{"compound": "ferroelectric orthorhombic HfO₂", "system": "Sc_Hf–N_O center, charge +1, spin 1/2, on the O site with 3 Hf at a mean 2.10 Å, about C1 symmetry, nucleus: Sc with 6 O at 1.99 to 2.27 Å and 1 N at 2.08 Å, part of the defect, 2.08 Å from the atom with the most spin", "method": "HSE06", "remark": "transition-metal guests' couplings missed their lab check; the electron may be partly the host's own", "principal ⁴⁵Sc hyperfine value (smallest in size) [MHz]": -1.52, "principal ⁴⁵Sc hyperfine value (middle in size) [MHz]": -10.7, "principal ⁴⁵Sc hyperfine value (largest in size) [MHz]": -12.6, "core-polarization part of the isotropic ⁴⁵Sc hyperfine coupling [MHz]": 0.35}